Simulation summary

## MnReGa2Si2 (space group Imma, No. 74)
r2SCAN meta-GGA results
average nearest-neighbor distance around Mn (CN = 14): 2.741 angstrom